Calculated properties

Compound; Symmetry; System; Theory; Remark; Result
gas-phase conversion of Ir(NH2)F5 to Ir(NH2)2F4 via protonolysis by NH3 with release of HF; -; -; PW6B95-D3(BJ) on a saddle from the learned potential OrbMol-v2; "not checked against measurements; DFT didn't confirm this saddle; strong spin-orbit coupling is left out"; "transition-state electronic energy relative to the separated reactants (quartet path, step 1 of 2) 81.4 kJ/mol; transition-state electronic energy relative to the separated reactants (quartet path, step 2 of 2) -6.7 kJ/mol"
CH3CH(CH3)OH* → CH3CH(CH3)O* + H* on the Si/Ti-terminated C54-TiSi2(131) surface (lattice parameters a < b < c); -; -; optB88-vdW//rev-vdW-DF2; the same calculation in rev-vdW-DF2 missed its lab check; "activation barrier relative to the adsorbed reactant 0.50 eV; ETS relative to the gas-phase reactant -1.06 eV"
the reaction AlH(N(CH3)2)* → Al(N(CH3)2)* + H* on Al/Cu-terminated η2-CuAl(001) (axes b < c < a); -; -; rev-vdW-DF2; this method missed its lab check; activation barrier relative to the adsorbed reactant 0.76 eV
SiO2 on InGaZnO4 (both amorphous, model 2); -; "O atom (bonded to 1 H at 0.97 Å, 1 Ga at 1.83 Å and 1 In at 2.23 Å; bonded to the added H; 2.0 Å into the amorphous InGaZnO4 from the interface) at an O vacancy with added H (charge +3; 2.4 Å into the amorphous InGaZnO4 from the interface) in a stack"; r2SCAN ΔSCF on HSE06 geometries; "atoms' shifts narrowly missed their lab check; one small model of the interface; includes a wider rearrangement of the stack; an unsure alignment; atoms move off their sites; the passivant doesn't stay bonded at the defect"; ΔBE(O 1s) vs. the interior mean of defect-free amorphous InGaZnO4 1.95 eV
Si(110), with one H on each top Si atom; -; etch step (*Si)(*SiH)2Si• + HCl(g) → (*Si)(*SiH)2SiCl + H(g) (the dangling bond taking Cl from HCl), 1.25 nm² cell; RPBE//r2SCAN+rVV10; not checked against measurements; "reactant adsorption energy (negative if bound) -0.01 eV; relative energy of the separated products (separated reactants = 0) 0.69 eV"
amorphous ternary oxide containing indium and gallium in a mole ratio of 1 to 5; -; "O atom (bonded to 1 In and 2 Ga; 3.45 Å from the defect) at an O vacancy (charge 0; the missing O was bonded to 1 In and 2 Ga; nearest metals Ga at 1.6 Å, Ga at 2.1 Å, In at 2.2 Å, Ga at 3.0 Å and Ga at 3.3 Å)"; HSE06 on r2SCAN geometries; "such values missed their lab check; a learned potential made the glass"; oxygen-17 quadrupolar coupling C_Q 5.75 MHz
the gas-phase dissociative ionization e⁻ + SbH(NEtMe)2 → SbH(NEtMe) + NEtMe⁺ (rearranged) + 2 e⁻; -; -; CCSD(T)//ωB97X-D3(BJ); not checked against measurements; thermochemical threshold at 0 K 7.45 eV
N on Si's site near the interface of SiO2 on Si(001); -; 1.5 Å into the Si from interface 2, at a site bonded to 2 O + 2 Si; HSE06; "one site in one model; one charge is only metastable; a nearby site is lower; a lower state of another sort isn't counted; includes a wider rearrangement of the stack; its rebonding leaves an atom further out short of a bond; this method missed its lab check"; "trap energy ET − EV for the -1/-2 transition, referenced to the Si valence band 4.07 eV; (-1/-2) charge transition level below the CBM of Si -2.95 eV; (-1/-2) charge transition level above the a-SiO2 VBM 7.93 eV; EC − Et (-1/-2, a-SiO2) -0.46 eV; trap energy ET − EV for the -1/-3 transition, referenced to the Si valence band 2.76 eV; (-1/-3) charge transition level below the CBM of Si -1.63 eV"
dissociation of adsorbed Al(N(CH3)2)2(Cp) into Al(N(CH3)2)2 and Cp, both adsorbed, on Al-terminated Ni2Al3(10-11); -; -; RPBE//rev-vdW-DF2; -; ETS relative to the gas-phase reactant -0.70 eV
ligand-exchange pathway from RuH(O)F3 + BH3 to RuH2(O)F2 + BH2F in the gas phase; -; -; ωB97M-V//ωB97X-D3(BJ); "not checked against measurements; a species has a lower, rearranged form"; enthalpy barrier at 298 K with respect to the free reactants on the singlet potential energy surface -13.0 kJ mol⁻¹
gas-phase conversion of SiBr2(OH)2 to SiBr(OH)3 via protonolysis by H2O with release of HBr; -; -; r2SCAN-D4//ωB97X-D3(BJ); "the same calculation in ωB97M-V missed its lab check on activation energies; part of the path wasn't followed, so the barrier may be higher"; enthalpy barrier at 298 K with respect to the free reactants on the singlet potential energy surface 38.6 kJ mol⁻¹
the reaction Rh(CH2CHCCH2)(Cp)* → Rh(Cp)* + CH2CHCCH2* on Rh(211); -; -; harmonic transition-state theory on optB88-vdW//rev-vdW-DF2; "the same calculation in rev-vdW-DF2 missed its lab check on barriers; an adsorbate's ring lies on the surface, and has nearly left its metal"; log10 of the reverse rate coefficient in s⁻¹ per surface site at 300 °C, for unit coverages of the reacting species 11.0
t-phase HfO2 (space group P42/nmc) with 6.25 cation% Al and 6.25 cation% V; -; cell and ions relaxed to zero stress, single Hf28Al2V2O64 SQS cell; HSE06 on r2SCAN+rVV10 geometries; "the same calculation in r2SCAN+rVV10 missed its lab check; the tetragonal cell is distorted, and is tetragonal only on average"; E − E_Pca2_1 -24.5 meV per formula unit
single Ti adatom at a type-A step edge (square microfacet) of Al(111); -; -; transition-state theory on RPBE with r2SCAN+rVV10's prefactor; "the same calculation in r2SCAN+rVV10 missed its lab check on barriers; the adatom is metastable, as it's lower once it enters or rearranges the surface"; "terrace site-to-site jump frequency per path at 25 °C 1.6e+10 s⁻¹; terrace site-to-site jump frequency per path at 100 °C 4.7e+10 s⁻¹"
amorphous ternary oxide containing indium and gallium in a mole ratio of 3 to 1; -; "O atom (neighbours Ga at 1.86 Å (which has 4 O), In at 2.09 Å (5 O), In at 2.22 Å (5 O); 2.57 Å from the defect) at an O vacancy (charge 0; the missing O was bonded to 3 In and 1 Ga; nearest metals Ga at 1.6 Å, In at 2.0 Å, In at 2.3 Å, In at 2.7 Å and Ga at 3.4 Å)"; r2SCAN; "such values missed their lab check; a learned potential made the glass; it may ionize in a larger cell"; "oxygen-17 quadrupolar coupling C_Q 5.13 MHz; EFG asymmetry parameter η 0.48"
α-cristobalite SiO2 (101) with silanol number αOH = 4.9 nm⁻² (single silanols); -; "C atom (in C10H15Sr; bonded to 3 H and C; one of 5 alike) of reacted Sr(C5Me5)2 (split into C10H15Sr (on O) and C10H16 (with H from the slab, with no bond to the surface)), at a coverage of 0.61/nm²"; HSE06 ΔSCF on r2SCAN+rVV10 geometries; "not checked against measurements; other products may be lower"; core-level C 1s binding-energy shift (relative to C bonded to 3 H and C in gaseous Sr(C5Me5)2) -0.44 eV
amorphous InGaZnO4 surface with 6.9 OH groups per nm²; -; band of the O-H stretch of OH bonded to two Zn (one mode per cell) at the reacting site before the step O-H* + O-ZnEt* → (O)2Zn* + C2H6 (earlier: ZnEt2 binds at O-H and loses Et as C2H6), supercell cross-section 1.2 nm²; PBEsol; "not checked against measurements; one small patch, and a learned potential made the glass; rough, from few k-points"; total in-plane IR intensity per cell (both components added) 84 km/mol
LaCl3(10-10); -; reaction La* + 3 Cl* + 3 H(Me2amd)(g) → La vacancy + La(Me2amd)3(g) + 3 HCl(g) (Me2amd = N,N'-dimethylacetamidinate) at a top La atom (originally bonded to 8 Cl), 1.96 nm² cell; HSE06-D3(BJ)//r2SCAN+rVV10; r2SCAN+rVV10 missed its lab check on which materials etch; overall reaction energy per removed atom 6.67 eV
4H-SiC; -; gold-on-silicon substitution, 4H polytype, charge -2, spin 1/2, on the hexagonal site of Si, about Cs symmetry, nucleus: C with 4 Si at 1.87 to 1.90 Å, 4.76 Å from the atom with the most spin, mean of 2 alike; r2SCAN on HSE06 geometries; -; spin density integrated over the atom's Voronoi cell 0.046 electrons
bixbyite Y2O3; -; nitrogen-on-oxygen substitution paired with a nitrogen-on-oxygen substitution, charge -1, spin 1/2, about C2 symmetry, nucleus: O with 4 Y at 2.28 to 2.32 Å, 4.59 Å from the atom with the most spin, mean of 2 alike; PBEsol on HSE06 geometries; this charge is never the stable one; "isotropic hyperfine interaction with the oxygen-17 nucleus -4.31 MHz; A_dip(¹⁷O) (A∥ = A_iso + 2A_dip) -2.11 MHz; e²qQ/h for ¹⁷O -0.70 MHz; spin density integrated over the atom's Voronoi cell 0.014 electrons"
N replacing O near the interface of an amorphous HfO2 layer on amorphous InGaZn4O7; -; distance to interface 2 = 4.0 Å, in a-InGaZn4O7, nearest neighbors 1 × Ga, 2 × Zn; HISS; "one site in one model; shallow levels aren't counted; includes a wider rearrangement of the stack; a more oxidized form may be more stable"; "lowest-formation-energy charge state with the Fermi level at the valence band edge of amorphous InGaZn4O7 5 e; stable charge state at the CBM of amorphous InGaZn4O7 -1 e"
hydroxyl-covered monoclinic HfO2(001) with a bridging OH density of 7.6 × 10¹⁴ cm⁻²; -; "surface O atom (bonded to H and 2 Hf, and to Mg of the adsorbate; 0.2 Å above the adsorbate-free surface's top heavy atom) beside the adsorbed product of the step O-H* + MgCp2 → O-Mg(C5H5)* + CpH, at a coverage of 0.95/nm²"; PBEsol ΔSCF on r2SCAN+rVV10 geometries; "its lab check passed, but had no case like this; the product may have lower forms"; "EB(O 1s) (adsorbate-free surface E_vac = 0, calibrated to one experimental line) 537.01 eV; ΔBE(O 1s) vs. the substrate peak 1.61 eV"
rhombohedral LaAlO3; R-3c; antimony-on-aluminum substitution, charge 0, atom: Sb with 6 O at 2.08 to 2.18 Å, part of the defect; r2SCAN; -; Sb Bader charge q (ground state) 2.04 e
amorphous InGaZnO_x (In/Ga/Zn molar ratio 1/1/2); -; "O atom (bonded to 1 In and 2 Ga; 2.80 Å from the defect) at an O vacancy (charge 0; the missing O was bonded to 1 Ga and 3 Zn; nearest metals Ga at 1.4 Å, Zn at 1.7 Å, Zn at 1.7 Å, Zn at 2.3 Å and Zn at 3.3 Å)"; r2SCAN; "such values missed their lab check; a learned potential made the glass"; "oxygen-17 quadrupolar coupling C_Q 5.78 MHz; EFG asymmetry parameter η 0.40"